Computed values

Crystal	Symmetry	Functional	Remark	Result
YZrFe8B2	P6/mmm	r2SCAN	-	average volume of yttrium atoms by Bader partitioning 14.2 Å³; average volume of zirconium atoms by Bader partitioning 14.2 Å³; average volume of iron atoms by Bader partitioning 13.2 Å³; average volume of boron atoms by Bader partitioning 9.4 Å³
Na3NpO4(OH)2·6H2O	C2/c, #15	r²SCAN+rVV10	-	C11 54.1 GPa; C12 21.6 GPa; C13 24.6 GPa; C22 59.9 GPa; C23 31.1 GPa; C33 64.8 GPa
Au1 Pd2 Sr4	Cm, #8	r2SCAN	metallic, and in good metals electrons carry most of the heat	bulk/shear modulus ratio 2.05; longitudinal elastic wave velocity (vl) 3.10 km s⁻¹; shear-wave speed cs 1.69 km s⁻¹; vm 1.88 km s⁻¹; Debye temperature θD 177 K; amorphous limit of the lattice thermal conductivity 0.36 W/mK
Fe8 Sc3 Ta1	R3m, #160	r2SCAN	-	ħω_p 2.57 eV; rms electron group velocity at EF 3.11 ×10⁵ m/s; product of resistivity and mean free path 25.9 ×10⁻¹⁶ Ω m²; plasma frequency along the direction where it is lowest 2.46 eV; largest principal plasma frequency 2.62 eV; product of bulk resistivity and mean free path (ρ0λ) along the optimal axis 25.1 ×10⁻¹⁶ Ω m²
Ga1 Ni1 Sr1	C2/m, #12	r2SCAN	-	V/N 21.6 Å^3/atom
Bi1 Nb2 Pd9	P4/mmm, #123	r2SCAN	-	unscreened Drude plasma frequency ħω_p 2.70 eV; minimum principal-axis bare plasma energy ħω_p,min 1.99 eV; lowest plasmon energy 20.18 eV; solar absorptance αs (opaque) 38 %; visible light transmittance of a 10 nm film 14 %; width of the photon-energy range with hyperbolic dispersion 0.00 eV
Ca2SnVO6	P21/c	r²SCAN+U	-	V spin moment magnitude (with SOC) 0.80 μ_B; net spin moment with SOC 1.00 μB per formula unit
H5 Na2 Ni1	P4/mmm, #123	r2SCAN	-	Ni–H nearest-neighbor distance 1.52 Å; Na–H nearest-neighbor distance 2.44 Å
SmGdO2S	P3m1	r2SCAN	-	total magnetic moment without the Sm 4f contribution 0.00 μB per formula unit
Hg3Sb2At2	P-1	r²SCAN+rVV10	-	formation energy from the elements -0.10 eV/atom
Bi2 Ca1	I4_1/amd, #141	r²SCAN+rVV10	-	electron occupation of the 6s subshell per bismuth atom 1.9; DOS-weighted average of E − EF over occupied Bi 6s states -10.93 eV; electron occupation of the 6p subshell per bismuth atom 3.7; DOS-weighted average of E − EF over occupied Bi 6p states -2.56 eV
EuBi2S4	Pnma	r2SCAN	-	Bi–S nearest-neighbor distance 2.63 Å; Eu–S nearest-neighbor distance 2.98 Å
Fe11 O24 Ti5	P1, #1	r²SCAN+U	-	average volume of iron atoms by Bader partitioning 8.5 Å³; average volume of titanium atoms by Bader partitioning 6.9 Å³; average volume of oxygen atoms by Bader partitioning 12.0 Å³
MgRhSn4	I4/mcm	r2SCAN	-	Re εr at 633 nm wavelength -3.8; imaginary relative permittivity (2nk) at 633 nm 27
Ag1 Ga2 In6	C2/m, #12	r2SCAN	-	calculated bandgap 0.00 eV
Ba3 Rh1 Zn1	Pmmn, #59	r²SCAN+rVV10	-	avg. Bader charge (Ba) 0.91 e; avg. Bader charge (Rh) -1.76 e; avg. Bader charge (Zn) -0.96 e